{"compound": "orthorhombic Co1 Ge1 Ni1 Si1", "space_group": "Pmm2", "method": "PET-OMat-S (machine-learned potential)", "remark": "doubtful: it relaxed to a cell whose proportions differ from the given one's by over 8%", "lowest optical phonon at the zone centre (negative if imaginary) [cm⁻¹]": 142.4}
{"compound": "orthorhombic Ni1 Pd1 Si2 (010) surface", "space_group": "Pmc21", "system": "17.5 Å slab", "method": "DFT (PBEsol)", "surface energy [J/m2]": 2.05}
{"compound": "SnGe2SiO8", "space_group": "C2", "method": "DFT (PBE)", "mean electron effective mass [m_e]": 0.57}
{"compound": "MgPb", "space_group": "Pmma", "system": "(100) surface, 8.0 Å film", "method": "DFT (PBEsol)", "surface energy [J/m2]": 0.49}
{"compound": "A15 Nb3Al", "system": "neutral V_Al, Al-rich environment, 32 atoms per supercell", "method": "SCAN", "remark": "doubtful: it includes the strain energy of another functional's geometry", "formation energy [eV]": 4.12}
{"compound": "trigonal Ge1 N2 Zn1 (11-20) surface", "space_group": "P3m1", "system": "8.0 Å slab", "method": "DFT (PBE)", "electron affinity [eV]": 5.14}
{"compound": "omega-phase Zr (0001) surface", "system": "8.3 Å slab", "method": "DFT (PBEsol)", "work function [eV]": 3.54, "measured": "Zr (P63/mmc): work function = 4 eV"}
{"compound": "cubic Co (110) surface", "space_group": "Fm-3m", "system": "12.2 Å slab", "method": "DFT (r2SCAN)", "remark": "doubtful", "density of states within about 0.2 eV of the Fermi level [states/eV per atom]": 2.397}
{"compound": "orthorhombic Mo1 Se8 Ta1 W2", "space_group": "Pmm2", "system": "neutral Se_W (site 1 of 2), 24-atom host supercell, chemical potentials taken from the elemental phases", "method": "PBE+D3(BJ)", "formation energy [eV]": 3.64}
{"compound": "2H-TaS2", "space_group": "P63/mmc", "method": "LDA (VWN)", "density of states within about 0.2 eV of the Fermi level [states/eV per atom]": 0.766}
{"compound": "rhombohedral Ag1 Cu1 Li4 Sb2 (11-20) surface", "space_group": "R3m", "system": "6.9 Å slab", "method": "vdW-DF-C09", "electron affinity [eV]": 3.48}
{"compound": "AlInO3", "space_group": "R3c", "method": "DFT (PBEsol)", "lattice constant a [Å]": 5.142, "lattice constant c [Å]": 13.32}
{"compound": "orthorhombic C3 Ge1 Si3 Sn1", "space_group": "Pmm2", "method": "DFT (LDA)", "density of states within about 0.4 eV of the Fermi level [states/eV per atom]": 0.096}
{"compound": "O6 Pb2 S1 Se1", "system": "ultrathin sheet", "method": "DFT (PBE)", "remark": "doubtful", "electron affinity [eV]": 2.41}
{"compound": "BC8 Sn", "method": "DFT (PBEsol)", "density of states within about 0.2 eV of the Fermi level [states/eV per atom]": 0.295}
{"compound": "tetragonal O4 Sn3 Zn1", "space_group": "I4mm", "system": "ultrathin sheet, layer count 1", "method": "PBE0@PBE", "remark": "doubtful", "ionization energy [eV]": 6.33}
{"compound": "hexagonal diamond (C)", "system": "(10-10) slab, hydrogen-terminated film, 8.7 Å thick", "method": "DFT (r2SCAN)", "calculated band gap [eV]": 2.65, "measured": "bulk C (diamond): band gap = 5.5 eV (indirect, CVD diamond, EELS)"}
{"compound": "monoclinic Ge1 Se6 Sn2", "space_group": "C2/m", "system": "ultrathin sheet, layer count 1", "method": "PBE+D3(BJ)", "mean electron effective mass [m_e]": 0.32}
{"compound": "rhombohedral Se1 Te1 Zn2 (11-20) surface", "space_group": "R3m", "system": "4.1 Å slab", "method": "DFT (PBEsol)", "electron affinity [eV]": 3.17}
{"compound": "tetragonal Al1 Ga1 N2 (100) surface", "space_group": "P-4m2", "system": "4.7 Å slab", "method": "DFT (PBEsol)", "surface energy [J/m2]": 2.26}
{"compound": "orthorhombic As1 Nb1 P1 Ta1 (010) surface", "space_group": "Imm2", "system": "6.8 Å slab", "method": "DFT (PBEsol)", "work function [eV]": 4.72}
{"compound": "rhombohedral Cd1 Cl6 Hf1", "space_group": "R3", "method": "hybrid DFT (HSE06)", "calculated smallest direct gap [eV]": 5.100}
{"compound": "Pd1 Sb1 Sc1", "system": "(110)-cut slab, approximately 9 Å thick, indexed in the ordered unit cell, with Ga on the outermost Sb sites", "method": "DFT (PBE)", "work function [eV]": 3.49}
{"compound": "trigonal Cd6 S5 Se1", "space_group": "P3m1", "system": "Ag_Cd (site 3 of 6), doped with 16.7% silver", "method": "DFT (LDA)", "calculated gap between filled and empty levels [eV]": 0.000}